amorphous oxide of Ga and Zn in the atomic ratio 1:5, Zn atom (bonded to 4 O; 2.31 Å from the defect) at an O vacancy holding two H (charge +2; as one H on metal and a hydroxyl; the missing O was bonded to 4 Zn; nearest metals Zn at 1.9 Å, Zn at 2.0 Å, Zn at 2.4 Å, Zn at 2.7 Å and Zn at 3.5 Å) / HSE06 on r2SCAN geometries (remark: such values missed their lab check; a learned potential made the glass) / QCC C_Q for Zn-67: 15.4 MHz
amorphous oxide of Ga and Zn in the atomic ratio 1:1, Zn atom (bonded to 4 O and 1 H; to 5 O without the defect; 1.73 Å from the defect) at interstitial H (charge -1; as H on metal; nearest metals Zn at 1.7 Å, Zn at 1.7 Å, Ga at 2.6 Å, Ga at 3.0 Å and Zn at 3.4 Å) / r2SCAN meta-GGA (remark: such values missed their lab check; a learned potential made the glass; the structure isn't a minimum in HSE06; usually not the lowest form at this charge) / QCC C_Q for Zn-67: 22.1 MHz / EFG asymmetry parameter η: 0.25